Computed values

Q: What does GGA-PBEsol give for Ru on the Al site at the Σ3 (111)[1-10] symmetric tilt grain boundary of CsCl-type NiAl (number of solute atoms per unit GB area = 1.76 nm⁻²) (remark: not checked against measurements)?
A: The most-stable-site segregation energy, bulk NiAl same-site reference, negative when bound is -0.54 eV.